reaction MoCp(CO)2(NO)* → MoCp(CO)2* + NO* on Mo(321) precovered with 1.8 (Cp) per nm², 1.67 nm² cell by harmonic transition-state theory on rev-vdW-DF2 (remark: this method missed its lab check on clean surfaces' barriers; the saddle has no imaginary mode on a rigid slab; may be too fast, as any rise to the separated fragments isn't counted) → log10 of the reactive sticking coefficient at 300 °C, neglecting site blocking by the layer 0.0
reaction Ir(cod)(Cp)* → Ir(Cp)* + cod* on Ir(211) precovered with 7.7 O per nm², 1.82 nm² cell, cod: 1,5-cyclooctadiene by harmonic transition-state theory on optB88-vdW//rev-vdW-DF2 (remark: the same calculation in rev-vdW-DF2 missed its lab check on clean surfaces' barriers; any barrier to entering the layer is left out; may be too fast, as any rise to the separated fragments isn't counted) → log10 of the reactive sticking coefficient at 300 °C, neglecting site blocking by the layer -0.1
reaction Ru(EtCp)2* → Ru(cyclo[C(CHCH3)CHCHCHCH])(EtCp)* + H* on Al-terminated RuAl(100) precovered with 1.9 CH3CH(CH2)CH3 per nm², 1.61 nm² cell by harmonic transition-state theory on r2SCAN+rVV10//rev-vdW-DF2 (remark: the same calculation in rev-vdW-DF2 missed its lab check on clean surfaces' barriers; any barrier to entering the layer is left out; may be too fast, as any rise to the separated fragments isn't counted) → log10 of the reactive sticking coefficient at 300 °C, neglecting site blocking by the layer -5.2
reaction Ru(cymene)(chd)* → Ru(cymene)* + chd* on Ru(0001) precovered with 3.8 NH per nm², 1.59 nm² cell, chd: 1,3-cyclohexadiene, cymene: p-cymene by harmonic transition-state theory on r2SCAN+rVV10//rev-vdW-DF2 (remark: the same calculation in rev-vdW-DF2 missed its lab check on clean surfaces' barriers; the path may rise further; any barrier to entering the layer is left out; only an estimate, as no saddle converged; may be too fast, as any rise to the separated fragments isn't counted) → log10 of the reactive sticking coefficient at 300 °C, neglecting site blocking by the layer -2.9
HCOOH(ads) → HCOO(ads) + H(ads) on acetylacetonate-covered Rh(111) (1.3 ligands/nm²), 1.57 nm² cell, acac: acetylacetonate by harmonic transition-state theory on rev-vdW-DF2 (remark: this method missed its lab check on clean surfaces' barriers; any barrier to entering the layer is left out) → log10 of the reactive sticking coefficient at 300 °C, neglecting site blocking by the layer 0.0
surface reaction O2(ads) → 2 O(ads) on O-precovered tetragonal WSi2(112) (Si termination, 12.9 O/nm²), 1.24 nm² cell by harmonic transition-state theory on r2SCAN+rVV10//rev-vdW-DF2 (remark: the same calculation in rev-vdW-DF2 missed its lab check on clean surfaces' barriers; the surface itself rearranges; the layer rearranges into a higher form than its reference, and a lower one may exist; may include a further rebuilding of the surface; any barrier to entering the layer is left out) → log10 of the reactive sticking coefficient at 300 °C, neglecting site blocking by the layer 0.0
the reaction SiH3Cl* → SiH3* + Cl* on Si-terminated NbSi2(10-12) precovered with 16.3 F per nm², 1.53 nm² cell by harmonic transition-state theory on optB88-vdW//rev-vdW-DF2 (remark: the same calculation in rev-vdW-DF2 missed its lab check on clean surfaces' barriers; the layer has a lower arrangement that the search missed; the barrier may be too high, as the path starts above the reactants' lowest state; the saddle has no imaginary mode on a rigid slab; the surface itself rearranges; the layer rearranges into a higher form than its reference, and a lower one may exist; may include a further rebuilding of the surface) → log10 of the reactive sticking coefficient at 300 °C, neglecting site blocking by the layer -33.2
reaction Ni(CH2CHCH2)(Cp)* → Ni(CH2CCH2)(Cp)* + H* on Ni-terminated δ-Ni2Si(100) (axes b < a < c) precovered with 1.9 CH2CHCH2 per nm², 1.05 nm² cell by harmonic transition-state theory on rev-vdW-DF2 (remark: this method missed its lab check on clean surfaces' barriers; the layer rearranges into a higher form than its reference, and a lower one may exist; close to its periodic image, so may depend on the cell's size; DFT didn't follow the whole path; may be too fast, as any rise to the separated fragments isn't counted) → log10 of the reactive sticking coefficient at 300 °C, neglecting site blocking by the layer 0.0
reaction Ni(iPr-dad)2* → Ni(iPr-dad)* + iPr-dad* on Ni/Si-terminated NiSi(111) precovered with 0.6 iPr-dad per nm², 1.54 nm² cell, iPr-dad: 1,4-diisopropyl-1,4-diazabutadiene by harmonic transition-state theory on r2SCAN+rVV10//rev-vdW-DF2 (remark: the same calculation in rev-vdW-DF2 missed its lab check on clean surfaces' barriers; the layer rearranges into a higher form than its reference, and a lower one may exist; any barrier to entering the layer is left out; DFT didn't follow the whole path; may be too fast, as any rise to the separated fragments isn't counted) → log10 of the reactive sticking coefficient at 300 °C, neglecting site blocking by the layer -0.7
surface reaction SiH3N(CH3)2(a) → N(CH3)2(a) + SiH3(a) on Si-terminated TaSi2(10-12) with Cl preadsorbed at 7.9 atoms nm⁻², 1.53 nm² cell by harmonic transition-state theory on RPBE//rev-vdW-DF2 (remark: the layer has a lower arrangement that the search missed; the surface itself rearranges; the layer rearranges into a higher form than its reference, and a lower one may exist; may include a further rebuilding of the surface; any barrier to entering the layer is left out; may be too fast, as any rise to the separated fragments isn't counted) → log10 of the reactive sticking coefficient at 300 °C, neglecting site blocking by the layer -22.0
the reaction Al(CH3)3* → Al(CH3)2* + CH3* on Al/Ir-terminated IrAl(110) precovered with 7.8 Cl per nm², 1.02 nm² cell by harmonic transition-state theory on rev-vdW-DF2 (remark: this method missed its lab check on clean surfaces' barriers; the layer rearranges into a higher form than its reference, and a lower one may exist; any barrier to entering the layer is left out; only an estimate, as no saddle converged) → log10 of the reactive sticking coefficient at 300 °C, neglecting site blocking by the layer -2.0
the reaction Al(CH3)2Cl* → Al(CH3)Cl* + CH3* on Al/Co-terminated CoAl(110) precovered with 6.6 Cl per nm², 0.91 nm² cell by harmonic transition-state theory on rev-vdW-DF2 (remark: this method missed its lab check on clean surfaces' barriers; the program warned about an electronic state; the layer rearranges into a higher form than its reference, and a lower one may exist; any barrier to entering the layer is left out; may be too fast, as any rise to the separated fragments isn't counted) → log10 of the reactive sticking coefficient at 300 °C, neglecting site blocking by the layer -6.8
SiH3N(CH3)2(ads) → SiH2N(CH3)2(ads) + H(ads) over F-precovered (12.3 per nm²) Ru/Si-terminated RuSi(110) of the CsCl type, 0.97 nm² cell by harmonic transition-state theory on optB88-vdW//rev-vdW-DF2 (remark: the same calculation in rev-vdW-DF2 missed its lab check on clean surfaces' barriers; the layer has a lower arrangement that the search missed; the surface itself rearranges; counts from the reactant's rearranged layer; may include a further rebuilding of the surface; any barrier to entering the layer is left out; may be too fast, as any rise to the separated fragments isn't counted) → log10 of the reactive sticking coefficient at 300 °C, neglecting site blocking by the layer 0.0
reaction Cu(hfac)(cod)* → Cu(hfac)* + cod* on Al-terminated θ-CuAl2(001) precovered with 15.9 Al per nm², 1.83 nm² cell, cod: 1,5-cyclooctadiene, hfac: hexafluoroacetylacetonate by harmonic transition-state theory on RPBE//rev-vdW-DF2 (remark: the saddle has no imaginary mode on a rigid slab; the surface itself rearranges; may be too fast, as any rise to the separated fragments isn't counted) → reactive sticking coefficient at 300 °C (log10) -4.1
the reaction Si2Cl6* → 2 SiCl3* on Si-terminated CoSi2(111) precovered with 8.1 Cl per nm², 1.12 nm² cell by harmonic transition-state theory on r2SCAN+rVV10//rev-vdW-DF2 (remark: the same calculation in rev-vdW-DF2 missed its lab check on clean surfaces' barriers; the barrier may be too high, as the path starts above the reactants' lowest state; the layer rearranges into a higher form than its reference, and a lower one may exist; only an estimate, as no saddle converged; may be too fast, as any rise to the separated fragments isn't counted; further bonds break past the saddle) → log10 of the reactive sticking coefficient at 300 °C, neglecting site blocking by the layer -56.1